According to DFT-r2SCAN, the titanium nitride TiN in No. 225 (relaxed [111] tensile loading at a fixed hydrostatic pressure of −2 GPa, stress and strain measured from equilibrium at that pressure) (remark: past the first instability in r2SCAN) has a length of the most stretched Ti–N bond at 15% tensile strain of 2.197 Å, a length of the most stretched Ti–N bond at 17.5% tensile strain of 2.213 Å, a length of the most stretched Ti–N bond at 20% tensile strain of 2.231 Å, a length of the most stretched Ti–N bond at 22.5% tensile strain of 2.249 Å, a length of the most stretched Ti–N bond at 25% tensile strain of 2.268 Å and a length of the most stretched Ti–N bond at 27.5% tensile strain of 2.287 Å.